DFT results

CdPoO₃ in R3̄
functional: r2SCAN
magnetic moment: 0.0 Bohr magnetons per atom

LiPrO₂ in P2₁/c
functional: r2SCAN+rVV10
remark: 4f moments left out
magnetic moment: 0.0 Bohr magnetons per atom

Sm3Si6N11 in P4bm
functional: r2SCAN
remark: 4f moments left out
magnetic moment: 0.0 Bohr magnetons per atom

HfICl₂ in Pmmn
functional: r2SCAN+rVV10
magnetic moment: 0.0 Bohr magnetons per atom

BaSrOTe in P4/nmm
functional: r2SCAN
magnetic moment: 0.0 Bohr magnetons per atom

U3Zr6C7N2 in P-31m
functional: r2SCAN
magnetic moment: 0.0 Bohr magnetons per atom

AgIn₅Se₈ in F4̄3m
functional: r2SCAN+rVV10
magnetic moment: 0.0 Bohr magnetons per atom

Li₂₃N₈H in Pmn2₁
functional: HSE06
magnetic moment: 0.0 Bohr magnetons per atom